Compound & Space group & Method & net spin moment [μ_B/atom] \\
\hline
LiScGeO$_{4}$ & Pnma, no. 62 & r2SCAN & 0.00 \\
Mn$_{11}$Sn$_{8}$ & Pnma, no. 62 & r2SCAN & 2.12 \\
GdTaRu2 & P4/mmm & r2SCAN & 1.74 \\
ZnMn$_{4}$S$_{8}$ & R$\bar{3}$m, no. 166 & r2SCAN & 0.34 \\
Ca$_{2}$Fe$_{7}$O$_{11}$ & C2/m, no. 12 & r2SCAN & 0.00 \\
LaRh$_{3}$Be$_{2}$ & P6/mmm, no. 191 & r2SCAN & 0.00 \\
Ba$_{3}$SiO & Pnma, no. 62 & r²SCAN+rVV10 & 0.00 \\
ordered Sr$_{0.25}$Ca$_{1.75}$MgO$_{3}$ & P3m1, no. 156 & revTPSS & 0.00 \\